Computed values

Within RPBE on rescaled rev-vdW-DF2 geometries, upward diffusion of subsurface boron at the Al/Ni-terminated (110) facet of NiAl (1.4 B atoms/nm², from its most stable site 2.15 to 4.3 Å deep to that up to 2.15 Å deep) (remark: not checked against measurements; a whole plane shifted sideways, so it may depend on the slab's size) is found to have an effective barrier for the overall process, ZPE not included of 0.09 eV.